1. tetragonal TlInSe2 [I4/mcm], (110) surface: r²SCAN+rVV10 E_vac − E_VBM 4.63 eV
2. Sm2(O2)(SeO3)2·2H2O (100) surface [P21/c]: r²SCAN+rVV10 (remark: 4f levels left out) E_vac − E_VBM 6.04 eV
3. Cu18In9Ga8IrO36 (10-10) surface [P-3m1]: r2SCAN E_vac − E_VBM 4.97 eV
4. CrPa2O8 (110) surface [P-1], spin-paired calculation: r2SCAN E_vac − E_VBM 7.15 eV
5. TiGeO4 (01-12) surface [P3121]: r2SCAN E_vac − E_VBM 8.13 eV
6. Rb3Ca2SbO6 (10-1) surface [C2/m]: r2SCAN E_vac − E_VBM 3.44 eV
7. PbSn3Nb4O12F4 (100) surface [P-1]: r²SCAN+rVV10 E_vac − E_VBM 6.59 eV
8. Fe9O10 (001) surface [P-1]: r²SCAN+U+rVV10 E_vac − E_VBM 4.60 eV
9. spinel Zr3N4 (100) surface: r2SCAN E_vac − E_VBM 4.67 eV
10. Y3GaO6 (110) surface [Cmc21]: r2SCAN E_vac − E_VBM 5.60 eV
11. InGaN2 [P-4m2], (100) surface: r2SCAN E_vac − E_VBM 4.93 eV
12. LiCuSi2B12 (100) surface [P-1]: r2SCAN E_vac − E_VBM 4.58 eV
13. MgZnAlO2(BO3) [Pbam], (001) face: r2SCAN E_vac − E_VBM 6.10 eV
14. Ba2Y3Ge4 (010) surface [Pnma]: r2SCAN E_vac − E_VBM 3.63 eV
15. KBeP (11-24) surface [P63/mmc]: r2SCAN E_vac − E_VBM 3.50 eV
16. MgHfGe3O9 (10-3) surface [P-1]: r2SCAN E_vac − E_VBM 7.13 eV
17. Cd2RuCl6 (110) surface [Pnnm]: r²SCAN+rVV10 E_vac − E_VBM 5.79 eV
18. Ba3Si2Te6 (01-12) surface [R-3c]: r2SCAN E_vac − E_VBM 4.57 eV
19. CsNb3O6 (0001) surface [P63/mcm]: r2SCAN E_vac − E_VBM 2.02 eV
20. HfSn4O10 [Cmmm], (100) surface: r2SCAN E_vac − E_VBM 7.59 eV
21. NaNbS6 (010) surface [Cc]: r²SCAN+rVV10 E_vac − E_VBM 5.12 eV
22. AlSbO4 (110) surface [P-421m]: r2SCAN E_vac − E_VBM 7.95 eV
23. CaMgCd2S4 (010) surface [Pc]: r2SCAN E_vac − E_VBM 5.93 eV
24. SrGdO2F (121) surface [Pnma]: r2SCAN E_vac − E_VBM 4.82 eV